DFT results

According to DFT (PBE), FeGa2Se4 (I-42m) has a magnetic moment per atom of 0.57 μB/atom.
According to DFT (PBE), Ag7In3 (P3m1) (-0.8% [0001] uniaxial strain) (remark: doubtful: the k-mesh, or the interpolation on it, may be too coarse) has a lattice parameter a of 3.061 Å, a unit cell dimension c of 24.94 Å, a crystal density of 9.025 g cm⁻³, a nearest-neighbor distance averaged over all atoms of 2.955 Å, a smallest first-neighbour distance of indium of 3.031 Å and a longest In–X distance (X = first-shell neighbor) of 3.727 Å.
According to SevenNet-0 (machine-learned potential), ScInGa2S6 (R3) has an elastic stiffness constant C44 of 19.41 GPa, a Poisson's ratio νH in the Hill approximation of 0.371, a longitudinal sound speed in the polycrystalline material of 5.055 km/s, a speed of sound (shear waves, polycrystal) of 2.290 km/s and an elastic Debye temperature θD of 281.6 K.
According to DFT (r2SCAN), RuTiAl2 (Fm-3m) has a DOS within ~0.2 eV of EF of 0.934 states/eV per atom, an average electron speed at the Fermi level of 2.675 10⁵ m/s, a DOS spin polarization near EF of 74.94 % and a largest on-site spin moment of 0.469 Bohr magnetons.